- MgZn₂SeTe₂ in Imm2, no. 44: PBEsol a-axis lattice constant 4.251 Å, unit cell dimension b 4.287 Å, lattice parameter c 18.10 Å, D_calc 4.926 g/cm3, mean NN distance 2.573 Å, min. internuclear distance 2.500 Å
- TiWAl₆ in P4/mmm, no. 123: PBE a-axis lattice constant 3.818 Å, lattice parameter c 8.458 Å
- HfOs2 in P63/mmc: PBE a-axis lattice constant 5.209 Å, lattice parameter c 8.569 Å; vs lab value: a = 5.184, c = 8.468 Å (C14)
- CdZn₃O₄ in P3m1, no. 156: PBE a-axis lattice constant 3.356 Å, lattice parameter c 11.05 Å